{"formula": "tetragonal MgCdS2", "sg": "P-4m2", "xc": "the study of doping limits (r²SCAN, against HSE06's band edges)", "p-type Fermi-level pinning energy above the valence-band maximum [eV]": 0.28, "n-type doping limit below the conduction band minimum [eV]": -0.44}
{"formula": "tetragonal Sr4YO4N", "sg": "I4/m", "xc": "r²SCAN", "B0 [GPa]": 100}
{"formula": "Be3Ga2Si6O18", "sg": "P6/mcc", "xc": "HSE06", "calculated band gap Eg [eV]": 6.73}
{"formula": "RbErS2", "sg": "R-3m", "case": "(10-14) surface", "xc": "r²SCAN", "surface energy γ [J/m²]": 0.41}
{"formula": "tetragonal InTi2OTe2", "sg": "P4/mmm", "xc": "r²SCAN", "mean specific surface energy of the Wulff polyhedron [J/m²]": 0.28, "dominant facet family's share of the equilibrium crystal shape (ECS) area [%]": 63, "Wulff shape flatness": 4.64, "elongation of the Wulff shape": 1, "degree of sphericity of the equilibrium crystal habit": 0.65, "formation energy of a 5-nanometer particle [eV atom⁻¹]": -1.251}
{"formula": "trigonal Sr2Mg3AgAs4", "sg": "P3m1", "xc": "r²SCAN", "magnetic moment per atom [μ_B/atom]": 0.00}
{"formula": "trigonal K2LaIn3B4SbN4", "sg": "P3m1", "xc": "r²SCAN", "magnetic moment per atom [μ_B/atom]": 0.00}
{"formula": "orthorhombic K2As3(113) surface", "sg": "Fddd", "xc": "r²SCAN", "surface energy γ [J/m²]": 0.24}